formula, case, functional, remark, "energy of the transition state relative to the neutral dangling bond alone, H2 in the gas and a hole at the valence edge of 4H-SiC [eV]"
"C dangling bond (backed by three Si, a C adatom over a second-layer C) near the interface of nitrided SiO2 on the polar faces of 4H-SiC", "0.5 Å into the amorphous SiO2 from interface 1, the Si face, (0001), of 4H-SiC against nitrided SiO2, total charge +1, reaction: C-H + H in a bond of the channel → bare C + H2", r2SCAN, "one path at one site in one model; the bonds that change differ from those named; an end point may not be fully relaxed; more than one step, with one saddle converged; the same calculation in HSE06 missed its lab check", -0.67